Calculations on N_O in amorphous In-Ga-Zn-O (In:Ga:Zn = 1:1:4) (at an O site originally bonded to Ga at 1.84 Å, Ga at 1.88 Å, Zn at 2.02 Å, Zn at 2.25 Å, Fermi level at the conduction band minimum, against ½N2 and ½O2) with DD-PBE0 (remark: a learned potential made the glass; not checked against measurements, and a related check on crystals missed; one site in one model) yield an E^f (q = +1) of 5.46 eV.